We ran PBEsol ΔSCF on r2SCAN+rVV10 geometries on an N atom (bonded to 3 H, and to Hf of the surface; donating an H bond to O) of intact adsorbed NH3 on aminated monoclinic HfO2(001), with 3.8 bridging NH2 and 3.8 bridging OH per nm² (coverage 0.95 per nm²) (remark: not checked against measurements; the surface is metastable, as it has a lower form) and found that its shift in N 1s core ionisation energy relative to nitrogen attached to 3 H in NH$_3$ gas is -0.59 eV.
We ran PBEsol ΔSCF on r2SCAN+rVV10 geometries on an N atom (in C8H19MoN2S; bonded to C and Mo; one of 2 alike) of the adsorbed product of the step O-Mo(NtBu)2(NMe2)* + H2S → O-Mo(NtBu)2(SH)* + HNMe2 (earlier: Mo(NtBu)2(NMe2)2 binds at O-H and loses NMe2 as HNMe2) on α-cristobalite SiO$_2$(101) surface with 4.9 single silanol groups per nm² (θ = 0.61 nm⁻²) (remark: not checked against measurements; the product may have lower forms) and found that its core-level N 1s binding-energy shift (relative to N bonded to C and Mo in gaseous Mo(NtBu)2(NMe2)2) is 0.84 eV.
We ran PBEsol ΔSCF on r2SCAN+rVV10 geometries on an N atom (in C2CoNO3; bonded to O and Co) of the adsorbed product of the step Co(CO)3(NO) → Co(CO)2(NO)* + CO on β-Si$_3$N$_4$(0001) termination carrying 6.0 NH$_2$ + 6.0 NH per nm² (θ = 0.67 nm⁻²) (remark: not checked against measurements; the product may have lower forms; less sure, as electrons probably drifted into a level that the hole pulls down) and found that its N 1s core-level shift with respect to the N atom bound to O and Co in gaseous Co(CO)$_3$(NO) is -3.26 eV.